Calculated properties

α-quartz silicon dioxide, C_O–Al_Si, charge +3, C1 symmetry, atom: the defect's C, with 1 O and 1 Si as neighbours | r2SCAN (remark: the structure may be metastable in r2SCAN) | Einstein frequency along the stiffest axis (all other atoms fixed) 1812 cm^-1 | Einstein wavenumber along the intermediate principal axis (all other atoms fixed) 355 cm^-1 | lowest vibrational wavenumber from the single-atom partial Hessian (all other atoms frozen) 321 cm^-1
missing oxygen atom in the amorphous InGaZnO₄ network, independent structural model 8 with 168 atoms | HISS (remark: a learned potential made the glass; not checked against measurements; corrected for the glass's own relaxation) | energy of the conduction band minimum relative to the (+2/0) transition level, between each charge state's most favourable site 0.24 eV
molybdenum [Im3̄m], (701) face, vicinal to (100), no surface reconstruction | LDA on rescaled PBEsol geometries (remark: not checked against measurements) | work function φ 4.18 eV; vs observed: Mo (Im-3m): work function 4.29 eV (polycrystal, from I- surface ionization slope, high temperature, negative surface ionization)
gaseous MoCl4, 10 Pa in 100 Pa of N2 | unimolecular rate theory on CCSD(T)//PBE0-D3(BJ) (remark: the same calculation in ωB97M-V missed its lab check on main-group rates) | upper-limit log10 k_tot (k_tot in s⁻¹), single-step unimolecular dissociation, all channels, 100 °C -27.8 | upper-limit log10 k_tot (k_tot in s⁻¹), single-step unimolecular dissociation, all channels, 200 °C -18.7 | upper-limit log10 k_tot (k_tot in s⁻¹), single-step unimolecular dissociation, all channels, 300 °C -13.0 | upper-limit log10 k_tot (k_tot in s⁻¹), single-step unimolecular dissociation, all channels, 400 °C -9.2 | temperature giving an upper bound of 0.01 s⁻¹ on the total first-order rate constant for one-step unimolecular decomposition 745 °C
magnesium and niobium co-doped GaN, hexagonal BN-like polymorph with planarity enforced, 8.33% and 4.17% of cation sites respectively, 0 GPa, Ga₄₂Mg₄Nb₂N₄₈ quasirandom supercell, single configuration | r2SCAN+rVV10 | effective coordination of N atoms 3.7 | mean bond length at N sites 1.958 Å
dissociative ionization of gaseous MoCl₅(NCO) into MoCl₄(NCO) + Cl⁺ + 2 e⁻ by electron impact | PBE0-D3(BJ)//ωB97X-D3(BJ) (remark: not checked against measurements) | thermodynamic threshold (T = 0 K) 14.38 eV
antipolar orthorhombic (Pbca) HfO2 with Gd on 12.5% of the cation sites, Ge on 6.25% of the cation sites and compensating vacancies on 3.12% of the O sites, stress-free, one quasi-random Hf26Gd4Ge2O62 cell | PBEsol (remark: not checked against measurements; a more distorted form of the stress-free antipolar phase is lower) | shortest pseudocubic lattice parameter 5.037 Å | length of the middle pseudocubic axis 5.099 Å | pseudocubic long-axis length 5.232 Å
MoF₆ adsorbate on a clean TiO₂(101) substrate (anatase phase), coverage 0.86 per nm², reacted: split into MoF5 (on O and Ti) and F (on Ti), 1 Mo-F bond opened | HSE06-D3//r2SCAN+rVV10 (remark: not checked against measurements; other products may be lower) | energy of reactive adsorption from the gas phase, negative for exothermic adsorption -2.28 eV
single gas-phase pair of neutral S and Rh atoms, classical trajectories on the repulsive branch of the lowest potential curve found, at the stated c.m. energy | scalar-relativistic LDA (remark: not checked against measurements) | momentum transfer cross-section σmt at a collision energy of 100 eV 3.56 Å² | momentum transfer cross-section σmt at a collision energy of 300 eV 2.30 Å² | momentum transfer cross-section σmt at a collision energy of 1000 eV 1.21 Å² | momentum transfer cross-section σmt at a collision energy of 3000 eV 0.587 Å²
CoAl [Pm-3m], free-standing 2.4 nm thick (110) film, 12 atomic layers | PBEsol | relaxed interlayer distance between layers 1 and 2 from the top 2.012 Å | relaxed interlayer distance between layers 2 and 3 from the top 1.991 Å | relaxed interlayer distance between layers 3 and 4 from the top 1.996 Å
monoclinic P21/c Hf₀.₅Zr₀.₅O₂ doped with 6.25% Si on the cation sites, polar-phase (001) in-plane lattice, ε∥ = -1%, this phase in its lowest-energy epitaxial orientation, single quasirandom Hf₁₅Zr₁₅Si₂O₆₄ supercell | r2SCAN (remark: not checked against measurements; the monoclinic phase is strongly distorted) | shortest pseudocubic lattice parameter 4.984 Å | length of the middle pseudocubic axis 5.267 Å | pseudocubic long-axis length 5.393 Å
otherwise hydrogen-terminated Si(001) 2x1 surface with rebonded SB-type steps, reaction Si2H6(g) → SiH3* + SiH3* (dissociative adsorption) at two neighbouring rebonded atoms at a step's foot (bare Ge and bare Ge), 4.73 nm² supercell | transition-state theory on r2SCAN+rVV10 (remark: this method missed its lab check on barriers) | log10 of the gas-surface reaction rate in s⁻¹ per free site at a reactant gas pressure of 1 Torr and 400 °C 2.4 | log10 of the gas-surface reaction rate in s⁻¹ per free site at a reactant gas pressure of 1 Torr and 600 °C 2.3 | log10 of the gas-surface reaction rate in s⁻¹ per free site at a reactant gas pressure of 1 Torr and 800 °C 2.3 | log10 of the gas-surface reaction rate in s⁻¹ per free site at a reactant gas pressure of 1 Torr and 1000 °C 2.3 | log k (base 10, s⁻¹) referenced to the adsorbed state, T = 400 °C 9.7 | log k (base 10, s⁻¹) referenced to the adsorbed state, T = 600 °C 10.2
decomposition of surface-bound CH₄ to surface-bound CH₃ and hydrogen adatom on Ir(211) | rev-vdW-DF2 (remark: this method missed its lab check) | ETS − EIS, with the adsorbed reactant as initial state 0.23 eV | transition-state energy referenced to the vapour-phase reactant 0.01 eV
reaction Ru(C6H6)(chd)(g) + Al(CH3)3(g) → RuAl(s) + chd(g) + 25/21 C6H6(g) + 3/14 H2(g) + 13/7 CH4(g), chd: 1,3-cyclohexadiene | r2SCAN+rVV10//rev-vdW-DF2 (remark: this method missed its lab check, putting depositions too far uphill) | reaction energy from total electronic energies -2.95 eV | thermodynamic driving force as ΔG of reaction at 200 °C, each gas at 1 bar -4.11 eV | thermodynamic driving force as ΔG of reaction at 300 °C, each gas at 1 bar -4.34 eV | thermodynamic driving force as ΔG of reaction at 400 °C, each gas at 1 bar -4.57 eV
Ti₂AlC [P6₃/mmc], Hᵢ, p(H₂) = 1 bar, compound formation neglected | RPBE on rescaled r2SCAN geometries (remark: not checked against measurements) | log10 of the equilibrium concentration of dissolved H in atoms per host atom at 100 °C -3.0 | log10 of the equilibrium concentration of dissolved H in atoms per host atom at 400 °C -3.3 | log10 of the equilibrium concentration of dissolved H in atoms per host atom at 800 °C -3.3
pristine Pt(111), tetrakis(dimethylamido)hafnium adsorbed on a full inhibitor layer of bis(dimethylamino)dimethylsilane (bound by SiMe2(NMe2)2 → SiC6H17N2* + ½ H2; 1.2 per nm²), lateral cell area 1.67 nm², under 10 Pa of gas | transition-state theory on r2SCAN+rVV10 (remark: not checked against measurements; with estimated vibrations) | log10 of the equilibrium fractional coverage by the intact molecule at 250 °C, ignoring reactions -2.9
Hf₀.₂₅Zr₀.₇₅O₂:Sr (Pca2₁, 3.12% cation-site substitution, 1.56% of O sites vacant for charge balance), 0 GPa, Zr₂₄Hf₇SrO₆₃ quasirandom supercell, single configuration | PBEsol (remark: not checked against measurements) | one third of the trace of the optical dielectric tensor 5.36
hydroxylated β-Ga₂O₃(010) (5.8 terminal OH/nm², 5.8 bridging OH/nm²), surface Ga atom (bonded to 6 O; 3.2 Å below the surface's top heavy atom; one of 4 alike) | HSE06 ΔSCF on r2SCAN+rVV10 geometries (remark: its lab check passed, but had no case like this; its calibration, in a metal, may not carry over) | Ga 2p3/2 BE (vs. E_vac, one-point calibration to experiment) 1122.67 eV
ceria (cerium(IV) oxide) [Fm3̄m], C_Ce | DD-RSH-CAM (remark: a further charge may be stable) | maximum stable charge state 4 e
hydroxylated m-HfO₂ (001) surface, bridging OH density 7.6 nm⁻², following replacement of 5.7 OH nm⁻² by Cl, removal of one surface atom as HfCl4(g), 1.05 nm² supercell | r2SCAN+rVV10 (remark: not checked against measurements; an upper bound) | ΔE_rem (minimum over sites found, any ligands supplied by the surface) 4.17 eV
splitting of surface-bound MoO₂(NH₂)Cl into surface-bound MoO₂(NH)Cl and one hydrogen adatom on the (001) face of beta-Mo₂N terminated by molybdenum and nitrogen | rev-vdW-DF2 | N-H bond length in the transition state (breaking bond) 1.49 Å | magnitude of the TS imaginary frequency with the slab atoms held fixed 1343 cm^-1 | net adsorbate charge at the transition state from Bader analysis -1.76 e | change in forward activation energy on including zero-point energy -0.21 eV
hydroxylated bixbyite In₂O₃(111) surface with 3.4 bridging OH groups per nm², surface In atom (bonded to 5 O; 1.5 Å below the adsorbate-free surface's top heavy atom) beside the adsorbed product of the step O-H* + HfCl4 → O-HfCl3* + HCl, at a coverage of 0.56/nm² | r2SCAN ΔSCF on r2SCAN+rVV10 geometries (remark: its lab check passed, but had no case like this; its calibration, in a metal, may not carry over; the product may have lower forms) | In 3d5/2 XPS peak position on a binding-energy scale zeroed at the adsorbate-free surface's vacuum level and calibrated with one measured line 448.74 eV
4H-silicon carbide, B_C, quasi-cubic C site, spin moment 1 μB in charge state 0 and 0 μB in charge state -1 | HISS (remark: such barriers missed their lab check, and real ones can be far lower) | classical electron trapping barrier from configuration-coordinate potential energy curves, defect charge 0 before capture 2.36 eV | Marcus barrier height for hole trapping at the defect with charge -1 0.06 eV
decomposition of surface-bound CH₃C to surface-bound CH₂C and hydrogen adatom on W(110) | harmonic transition-state theory on optB88-vdW//rev-vdW-DF2 (remark: the same calculation in rev-vdW-DF2 missed its lab check on barriers) | decadic logarithm of the forward rate coefficient in s⁻¹ at 200 °C 6.4 | decadic logarithm of the forward rate coefficient in s⁻¹ at 300 °C 7.4 | decadic logarithm of the forward rate coefficient in s⁻¹ at 400 °C 8.1 | log10 of the site-normalized backward rate constant in s⁻¹ at unit coverages, 300 °C 7.5